Computed values

band alignment in G0W0 (on r2SCAN's bands) gives NbCuCs2Se4(001) in Fddd, #70 an IP (G0W0) of 5.06 eV and an E_vac − E_CBM (G_0W_0) of 2.25 eV. band alignment in G0W0 (on r2SCAN's bands) predicts that α-Ta2SrO6(201) has an IP (G0W0) of 7.57 eV and a depth of the G0W0 conduction band minimum below the vacuum level at the most stable surface of 2.22 eV. band alignment in G0W0 (on r2SCAN's bands) predicts that chalcopyrite AlLiTe2(101) (remark: from the mean of two faces 0.8 eV apart; about 0.3 eV more on a face of like energy) has an IP (G0W0) of 6.61 eV and an E_vac − E_CBM (G_0W_0) of 2.88 eV. band alignment in G0W0 (on r2SCAN's bands) gives ScBi3S6(11-20) in R-3, #148 an IP (G0W0) of 6.18 eV and a depth of the G0W0 conduction band minimum below the vacuum level at the most stable surface of 3.77 eV. band alignment in G0W0 (on r2SCAN's bands) gives HgBiCsTe3(100) in Cmcm, #63 (atoms: as cut, against: water) an IP (G0W0) of 5.69 eV, an E_vac − E_CBM (G_0W_0) of 4.47 eV, an E_CBM − E(H⁺/H₂) at pH 7 (G0W0, vacuum energy scale) of -0.45 eV, an OER overpotential χ(O₂) supplied by the G₀W₀ valence band edge at pH 7 of 0.43 eV and a G0W0 limiting driving force for water splitting at pH 7 of -0.45 eV. band alignment in G0W0 (on r2SCAN's bands) gives ordered Mg0.75Zn0.25Se(110) in P-43m, #215 an IP (G0W0) of 7.64 eV and a depth of the G0W0 conduction band minimum below the vacuum level at the most stable surface of 3.60 eV. band alignment in G0W0 (on r2SCAN's bands) predicts that the (110) surface of Zn2SiO4 in I-42d (remark: about 1.3 eV less on a face of like energy) has an IP (G0W0) of 9.83 eV and a depth of the G0W0 conduction band minimum below the vacuum level at the most stable surface of 4.10 eV. band alignment in G0W0 (on r2SCAN's bands) gives the (010) surface of ZnInGaO4 in P21/m an IP (G0W0) of 7.17 eV and an E_vac − E_CBM (G_0W_0) of 3.90 eV. band alignment in G0W0 (on r2SCAN's bands) gives Ga2TeS2(110) in I4_1md, #109 an IP (G0W0) of 6.77 eV and a depth of the G0W0 conduction band minimum below the vacuum level at the most stable surface of 3.24 eV. band alignment in G0W0 (on r2SCAN's bands) gives Sn2SiSe6(011) in Ibam, #72 (remark: the crystal distorts in a learned potential) an IP (G0W0) of 6.94 eV, an E_vac − E_CBM (G_0W_0) of 4.66 eV, a G₀W₀ VBO for holes coming from rutile TiO2 of -1.24 eV, a minimum band offset relative to rutile TiO2 (G0W0) of -1.24 eV and a CBO vs rutile TiO2 (G0W0, most stable facet) of 0.13 eV. band alignment in G0W0 (on r2SCAN's bands) predicts that SnK2Te3(111) in P-1, #2 (remark: about 0.8 eV less on a face of like energy) has an IP (G0W0) of 5.49 eV and a depth of the G0W0 conduction band minimum below the vacuum level at the most stable surface of 4.09 eV. band alignment in G0W0 (on r2SCAN's bands) gives Cd2SiO4(210) in Pnma, #62 an IP (G0W0) of 8.48 eV and a depth of the G0W0 conduction band minimum below the vacuum level at the most stable surface of 4.17 eV. band alignment in G0W0 (on r2SCAN's bands) gives PbCa3Se4(01-18) in R-3m, #166 (remark: about 0.6 eV more on a face of like energy) an IP (G0W0) of 5.39 eV and a depth of the G0W0 conduction band minimum below the vacuum level at the most stable surface of 2.36 eV. band alignment in G0W0 (on r2SCAN's bands) gives In2Sr3P4(001) in Pnnm, #58 (atoms: as cut) an IP (G0W0) of 4.62 eV and an E_vac − E_CBM (G_0W_0) of 3.09 eV. band alignment in G0W0 (on r2SCAN's bands) predicts that ZnBa2Ge2O7(101) in P-42_1m, #113 (remark: about 1.2 eV more on a face of like energy) has an IP (G0W0) of 7.49 eV, an E_vac − E_CBM (G_0W_0) of 1.48 eV and a G0W0 hole injection barrier from CdTe at the lowest-energy surface of 1.20 eV. band alignment in G0W0 (on r2SCAN's bands) predicts that the (21-34) surface of Sc3GaO6 in R-3 has an IP (G0W0) of 7.61 eV and a depth of the G0W0 conduction band minimum below the vacuum level at the most stable surface of 0.47 eV.